Crystal & Symmetry & Case & Theory & Result \\
\hline
OsOF3 & Aem2, No. 39 & - & r2SCAN meta-GGA & E_f -1.7 eV/atom \\
NaLi2F3 & Cmc21, No. 36 & - & r2SCAN meta-GGA & theoretical VBM–CBM gap 7.4 eV \\
KCaBi & Pnma, No. 62 & treated as non-magnetic & r2SCAN meta-GGA & E_f -0.9 eV/atom \\
CaZrF6 & Cmcm, No. 63 & - & HSE06 hybrid DFT & theoretical E_g^dir 9.28 eV; density ρ 2.36 g/cm3; decomposition energy ΔE_d (compound minus competing phases) 41 meV atom⁻¹ \\